Computed values

formula  space group  theory  formation energy per atom [eV atom⁻¹]
tetragonal Ag₄Pd₂Ca  I4/mmm  PET-OMAD-S (machine-learned potential)  -0.21